ScLiGa2 [R-3m] | MS2 (remark: doubtful: it includes the strain energy of another functional's geometry) | energy of formation -0.4 eV per atom
PdAuIn [Imma] | DFT-PBEsol | energy of formation -0.3 eV per atom
CaPdCuGa2 [I-4m2] | DFT-PBEsol | energy of formation -0.5 eV per atom
Pt2Te2ClF3 [P1] | vdW-DF3-opt1 | energy of formation -1.0 eV per atom
Y3TaS7 [Cmcm] | rVV10 (remark: doubtful: it includes the strain energy of another functional's geometry) | energy of formation -1.8 eV per atom
Ca3PF3 [P21/m] | GAM (remark: doubtful: it includes the strain energy of another functional's geometry) | energy of formation -2.6 eV per atom
Na2BaPtO4 [I-4m2] | AM05 | energy of formation -1.5 eV per atom
Ca2CdZnSe4 [Amm2] | DFT-PBEsol | energy of formation -1.1 eV per atom
2H delafossite YCuO2 | DFT (r2SCAN) | energy of formation -2.6 eV per atom
BaScSe2 [R-3m] | DFT (r2SCAN) | energy of formation -2.0 eV per atom
Mg2Pb4TeSSe4 [C2/m] | DFT (LDA) | energy of formation -0.7 eV per atom
Sn7Si [R3m] | DFT (LDA) | energy of formation 0.1 eV per atom